DFT results

MnS2 (manganese sulfide) (space group P-3m1) | LDA (VWN) | magnetic moment per atom 0.94 μB/atom
Cu2Co2PtNi (space group P4/mmm) | r2SCAN | magnetic moment per atom 0.75 μB/atom
LuCoPO (space group P4/nmm), -1.5% biaxial strain in the (001) plane | rMS-RPBEl | magnetic moment per atom 0.11 μB/atom
MnSn4 (space group Fmmm) | PBEsol | magnetic moment per atom 0.00 μB/atom
Ce-Zn-Ga-Al compound CeZn2GaAl (space group Imm2) | rMS-RPBEl | magnetic moment per atom 0.16 μB/atom
Mg-Fe-Pt compound MgFePt2 (space group P4/mmm) | BEEF-vdW | magnetic moment per atom 0.88 μB/atom
Mn2PtGe (manganese platinum germanide) (space group P4/mmm), -1.2% uniaxial strain along [100] | SCAN | magnetic moment per atom 1.99 μB/atom
La-Co-Al compound LaCo5Al2 (space group I4/mmm) | PBEsol | magnetic moment per atom 0.28 μB/atom
TaPd2Ni (space group P4/mmm), -3.6% biaxial strain in the (001) plane | HSE03 | magnetic moment per atom 0.25 μB/atom
LaTiO (lanthanum titanium oxide) (space group P4/nmm) | BLYP | magnetic moment per atom 0.12 μB/atom
GdVO4 (gadolinium vanadium oxide) (space group P4/nbm), -3% uniaxial strain along [110] | HSE06 | magnetic moment per atom 1.17 μB/atom
anti-ThCr2Si2-type Gd2BiO2, +0.5% uniaxial strain along [001] | PBEsol | magnetic moment per atom 2.79 μB/atom
B2 CoFe (space group Pm-3m), -1.2% biaxial strain in the (110) plane | rev-vdW-DF2 | magnetic moment per atom 2.22 μB/atom; vs lab value: unstrained CoFe (Pm-3m): saturation moment per atom = 2.42 μB (ordered alloy)
Mg-Ru-Ag compound Mg3Ru2Ag (space group P4/mmm) | PBEsol | magnetic moment per atom 0.22 μB/atom
Zn-Pt-Co-Ni compound Zn3Pt6CoNi2 (space group C2/m) | GAM (remark: doubtful) | magnetic moment per atom 0.38 μB/atom
Mn-Fe-Al compound Mn3FeAl4 (space group P4/mmm) | PBEsol | magnetic moment per atom 0.75 μB/atom
stannite Cu2MnGeSe4 | LDA | magnetic moment per atom 0.60 μB/atom
MnNiPdO6 (manganese nickel palladium oxide) (space group P312) | LDA (VWN) | magnetic moment per atom 0.33 μB/atom
MnZnSi (space group P4/nmm) | LDA (remark: not the ground state) | magnetic moment per atom 0.53 μB/atom
Co2GaGe (cobalt gallium germanide) (space group Fm-3m), +3% biaxial strain in the (001) plane | WC | magnetic moment per atom 0.30 μB/atom
Zr3V3C5N (space group P4/mmm) | r2SCAN | magnetic moment per atom 0.19 μB/atom
Mo2TiTe6 (space group R-3), on the lattice of Hf2TiTe6 | rVV10 | magnetic moment per atom 0.41 μB/atom
NiGeF6 (space group R-3) | PBEsol | magnetic moment per atom 0.25 μB/atom
Zr-Co-Cu compound ZrCo4Cu (space group F-43m) | PBEsol | magnetic moment per atom 0.69 μB/atom